Computed values

Within DFT-PBEsol, the (530)[001] symmetric tilt CSL boundary (Σ = 17) in diamond-lattice Si (remark: from thin grains and few k-points, so it can be tenths of an eV off) is found to have a theoretical band gap of 0.54 eV.